[PBEsol on r²SCAN geometries] trigonal ditantalum nitride (Ta2N) (No. 162), Ir solute, rich limits set by the pure elements or spontaneous vacancies, ignoring other compounds (remark: the same calculation in r2SCAN missed its lab check): activation energy for Ta-vacancy-mediated diffusion at equilibrium under Ta-rich conditions, referenced to the most stable site = 5.55 eV, equilibrium activation energy for diffusion by the Ta vacancy mechanism, relative to its most stable site (N-rich limit) = 3.96 eV